{"compound": "beta-Ga2O3", "space_group": "C2/m", "system": "Li_Ga–N_O complex, charge 0, spin 1/2, on the O site with 3 Ga at a mean 1.91 Å and the Ga site with 6 O at a mean 2.00 Å, about C1 symmetry, nucleus: Ga with 3 O at 1.80 to 1.85 Å and 1 N at 1.94 Å, 1.94 Å from the atom with the most spin", "method": "DD-PBE0 on HSE06 geometries", "CQ(⁶⁹Ga) [MHz]": -23.4, "∫(ρ↑ − ρ↓) dV over the atom's Voronoi cell [electrons]": -0.001}
{"compound": "wurtzite GaN", "space_group": "P6_3mc", "system": "Ca_Ga–Mg_Ga complex, charge -1, spin 1/2, about Cs symmetry, nucleus: Ga with 4 N at 1.93 to 1.94 Å, 1.93 Å from the atom with the most spin, mean of 2 alike", "method": "DD-PBE0 on HSE06 geometries", "CQ(⁶⁹Ga) [MHz]": 11.7, "∫(ρ↑ − ρ↓) dV over the atom's Voronoi cell [electrons]": -0.006}